Calculated properties

Crystal  Space group  Case  Functional  Result
CuPtAg4  C2/m  -  DFT (LDA)  Debye temperature derived from elastic moduli 252.0 K
SrGeSSe  P4/mmm, no. 123  -  r²SCAN0  theoretical Eg^dir 1.854 eV
BaAuSi  P63/mmc  -  DFT-r2SCAN  cell volume per atom 27.2 Å3/atom
Au2BaSiTe3Se  P1, no. 1  +1.6% axial strain in the [100] direction  DFT-r2SCAN  theoretical electronic band gap 0.88 eV